* HfO2, recoiling O atom, monoclinic baddeleyite structure, axes a < b < c, β = 99°, bonded to 3 Hf, 192-atom cell at 0 K, kicked along [0.28 -0.91 -1], 45° from pointing at a bonded neighbour, on a line that passes 0.3 Å from the O atom 2.5 Å ahead, one trajectory after a recoil of 39.1 eV: r2SCAN molecular dynamics (remark: the pseudopotentials are a few % off in the closest collision) displacement of the primary knock-on atom from its lattice site at 27.53 fs 2.39 Å, displacement of the primary knock-on atom from its lattice site at 41.39 fs 2.62 Å, displacement of the primary knock-on atom from its lattice site at 61.7 fs 2.57 Å, displacement of the primary knock-on atom from its lattice site at 92.96 fs 1.63 Å, displacement of the primary knock-on atom from its lattice site at 140.1 fs 0.31 Å, displacement of the primary knock-on atom from its lattice site at 209.31 fs 0.14 Å
* tungsten diselenide, struck Se lattice atom, 2H polytype, bonded to 3 W, 150-atom cell at 0 K, at r2SCAN+rVV10's lattice, kicked about 3° off the line of one of its bonds, towards that neighbour, 3° from pointing at a bonded neighbour, 46° from the c axis, on a line that passes 0.1 Å from the W atom 2.5 Å ahead, one trajectory after a recoil of 35.7 eV: r2SCAN molecular dynamics displacement of the primary knock-on atom from its lattice site at 63.45 fs 0.74 Å, displacement of the primary knock-on atom from its lattice site at 93.94 fs 1.69 Å, displacement of the primary knock-on atom from its lattice site at 137.82 fs 2.43 Å, displacement of the primary knock-on atom from its lattice site at 208.29 fs 2.02 Å, displacement of the primary knock-on atom from its lattice site at 310.75 fs 0.33 Å, displacement of the primary knock-on atom from its lattice site at 465.52 fs 0.64 Å
* antimony telluride, struck Te lattice atom, tetradymite structure, bonded to 3 Sb, 140-atom cell at 0 K, at r2SCAN+rVV10's lattice, kicked about 3° off the line of one of its bonds, towards that neighbour, 3° from pointing at a bonded neighbour, 53° from the c axis, on a line that passes 0.2 Å from the Sb atom 3.0 Å ahead, one trajectory after a recoil of 35.7 eV: r2SCAN molecular dynamics displacement of the primary knock-on atom from its lattice site at 882.19 fs 0.97 Å, displacement of the primary knock-on atom from its lattice site at 1324.69 fs 1.07 Å
* molybdenum disulfide, struck S lattice atom, 2H polytype, bonded to 3 Mo, 150-atom cell at 0 K, at r2SCAN+rVV10's lattice, kicked along [0.7 0.3 -1 0.48], 31° from pointing at a bonded neighbour, on a line that passes 0.8 Å from the S atom 4.4 Å ahead, one trajectory after a recoil of 51.4 eV: r2SCAN molecular dynamics displacement of the primary knock-on atom from its lattice site at 3.88 fs 0.67 Å, displacement of the primary knock-on atom from its lattice site at 5.25 fs 0.89 Å, displacement of the primary knock-on atom from its lattice site at 8.29 fs 1.33 Å, displacement of the primary knock-on atom from its lattice site at 11.81 fs 1.75 Å, displacement of the primary knock-on atom from its lattice site at 17.3 fs 2.38 Å, displacement of the primary knock-on atom from its lattice site at 26.81 fs 3.36 Å
* gallium phosphide (F-43m), struck P lattice atom, bonded to 4 Ga, 144-atom cell at 0 K, kicked along [0.17 -1 0.01], 48° from pointing at a bonded neighbour, on a line that passes 1.6 Å from the Ga atom 4.2 Å ahead, one trajectory after a recoil of 17.2 eV: r2SCAN molecular dynamics displacement of the primary knock-on atom from its lattice site at 4.38 fs 0.45 Å, displacement of the primary knock-on atom from its lattice site at 5.51 fs 0.56 Å, displacement of the primary knock-on atom from its lattice site at 7.85 fs 0.78 Å, displacement of the primary knock-on atom from its lattice site at 11.63 fs 1.11 Å, displacement of the primary knock-on atom from its lattice site at 17.23 fs 1.55 Å, displacement of the primary knock-on atom from its lattice site at 26.35 fs 2.21 Å